| Crystal | Space group | Theory | Result |
|---|---|---|---|
| Co3Ir5 | C2/c | r2SCAN meta-GGA | μ_0M 0.83 T; spin polarization P at the Fermi energy -12 % |
| LaIrSnH2 | P63/mmc | r2SCAN meta-GGA | μ_0M 0.042 T; spin polarization P at the Fermi energy 8 % |
| Ba2CuMgNi2F14 | P-1 | r2SCAN+U | μ_0M 0.046 T; spin polarization P at the Fermi energy 100 % |
| Li4Ba2InSb3 | P-4m2 | r2SCAN+rVV10 | μ_0M 0.037 T; spin polarization P at the Fermi energy 25 % |
| CrRh3Pt12 | P4/mmm | r2SCAN meta-GGA | μ_0M 0.11 T; spin polarization P at the Fermi energy -15 % |
| V5Cr6Mn | Cmmm | r2SCAN meta-GGA | μ_0M 0.20 T; spin polarization P at the Fermi energy -66 % |
| USeBr | P-1 | r2SCAN+rVV10 | μ_0M 0.38 T |
| Pd3Pt | Pmm2 | r2SCAN meta-GGA | μ_0M 0.31 T; spin polarization P at the Fermi energy -56 % |
| CuNiF5 | P-1 | r2SCAN+U | μ_0M 0.28 T; spin polarization P at the Fermi energy 100 % |
| Ba14SrIr | Imm2 | r2SCAN meta-GGA | μ_0M 0.001 T; spin polarization P at the Fermi energy 6 % |
| Mo2Fe6P3 | Pmmn | r2SCAN meta-GGA | μ_0M 1.18 T; spin polarization P at the Fermi energy -23 % |
| TaCo4Rh | F-43m | r2SCAN meta-GGA | μ_0M 1.14 T; spin polarization P at the Fermi energy -51 % |
| Mohr's salt ((NH4)2Fe(SO4)2·6H2O) | - | r2SCAN+U+rVV10 | μ_0M 0.14 T |
| Cr5Fe | Cmmm | r2SCAN meta-GGA | μ_0M 0.32 T; spin polarization P at the Fermi energy 34 % |
| Fe13Ga3 | Amm2 | r2SCAN meta-GGA | μ_0M 2.03 T; spin polarization P at the Fermi energy -43 % |
| CsK2YbCr2O8 | Cm | r2SCAN+U | μ_0M 0.050 T; spin polarization P at the Fermi energy 100 % |